We ran optB88-vdW//rev-vdW-DF2 on the elementary step Al(N(CH3)3)(ads) → Al(ads) + N(CH3)3(ads) on the mixed Al/Rh-terminated RhAl(110) surface (remark: this method puts whole depositions too far uphill) and found that its reaction energy (each species adsorbed separately) is 0.38 eV. We ran optB88-vdW//rev-vdW-DF2 on the reaction IrF3* → IrF2* + F* on Ir(111) (remark: this method puts whole depositions too far uphill) and found that its reaction energy (each species adsorbed separately) is 0.26 eV. We ran rev-vdW-DF2 on *SiH3 → *SiH2 + *H over Mo(111) (remark: not checked against measurements) and found that its reaction energy (each species adsorbed separately) is -0.22 eV. We ran optB88-vdW//rev-vdW-DF2 on the reaction Rh(Me-amd)(CO)2* + O* → Rh(Me-amd)(CO)* + CO2* on Rh(111) (Me-amd: N,N'-dimethylacetamidinate) (remark: this method puts whole depositions too far uphill) and found that its reaction energy (each species adsorbed separately) is 0.40 eV.